{"compound": "MgNi₄P₂", "space_group": "R3̄m", "system": "(112̄0) slab, 5.6 Å film", "method": "r²SCAN+rVV10", "surface energy σ [J/m^2]": 1.7}
{"compound": "Al2PAs", "space_group": "P3m1", "system": "Si substituting for Al (site 5 of 8), 1 in 32", "method": "HISS", "computed occupied-unoccupied gap [eV]": 0.000}
{"compound": "LaYMn2Al6", "space_group": "Fm-3m", "method": "PET-OMat-S (machine-learned potential)", "ΔE_f [eV per atom]": -0.3}
{"compound": "arsenic selenide", "space_group": "P3̄m1", "system": "isolated sheet, 1 layer", "method": "DFT (LDA)", "cleaving energy [J/m^2]": 0.2}
{"compound": "Y₂Ir₃PdGa₄", "space_group": "P4̄m2", "method": "DFT (r2SCAN)", "electronic density of states near the Fermi level (within about 0.4 eV) [states/eV per atom]": 0.513}
{"compound": "Sb₅As₃Se₁₂", "space_group": "Pm", "method": "HSE06+D3", "crystal density [g/cm3]": 5.533, "mean nearest-neighbour (NN) spacing [Å]": 2.534, "cell length a [Å]": 11.39, "b [Å]": 3.857, "c-axis length [Å]": 12.16, "conventional unit cell angle β [°]": 90.42}
{"compound": "TiGa", "space_group": "I4₁/amd", "system": "(001) slab, 14.4 Å film", "method": "DFT (r2SCAN)", "mean nearest-neighbour (NN) spacing [Å]": 2.586, "film thickness t from the outermost nuclear positions [Å]": 11.88, "shortest interatomic contact [Å]": 2.479}
{"compound": "Cu₃ZnAl₂", "space_group": "Imma", "system": "neutral Al-on-Zn antisite, 24-atom cell, from the pure elements", "method": "SOGGA", "remark": "doubtful: it includes the strain energy of another functional's geometry", "formation enthalpy [eV]": 0.1}
{"compound": "Ba2PtNi", "space_group": "R3m", "system": "(11-20) surface, 8.6 Å film", "method": "optPBE-vdW", "work function [eV]": 2.8}
{"compound": "silver tetracyanoborate", "space_group": "P4̄3m", "system": "Ni on the Ag site, 1 in 4", "method": "PBEsol+DMFT", "largest paramagnetic-state d-shell local moment at long times [μ_B]": 0.927, "largest instantaneous d-shell moment m_inst [μ_B]": 1.067}
{"compound": "Ag2HgSnSe4", "space_group": "Pmn21", "system": "Te substituting for Ag, 1 in 8", "method": "DFT (r2SCAN)", "total magnetic moment per cell [μ_B]": 1, "highest spin magnetic moment among all atomic sites [μ_B]": 0.354}
{"compound": "Sc₂Al₃Ge₂", "space_group": "C2/m", "method": "BEEF-vdW", "cell volume per atom [Å³ per atom]": 18}
{"compound": "Hf₃Ru₄Fe", "space_group": "P4/mmm", "method": "DFT-PBEsol", "electronic density of states near the Fermi level (within about 0.4 eV) [states/eV per atom]": 0.460, "near-E_F spin polarization [%]": 4.43, "highest spin magnetic moment among all atomic sites [μ_B]": 3.168}
{"compound": "hexagonal niobium diboride", "system": "Cd on the Nb site, 1 in 8", "method": "DFT (r2SCAN)", "cell length a [Å]": 3.094, "c-axis length [Å]": 3.416, "average distance from the impurity site to the 12 nearest atoms [Å]": 2.509, "relative change in volume per atom [%]": 2.332}
{"compound": "SrMgPd", "space_group": "Pnma", "system": "(100) slab, 15.0 Å film", "method": "mBEEF", "remark": "doubtful: it includes the strain energy of another functional's geometry", "surface energy σ [J/m^2]": 0.8}
{"compound": "Pd8CdGa3", "space_group": "P1", "method": "PET-OMat-S (machine-learned potential)", "K_0 [GPa]": 128}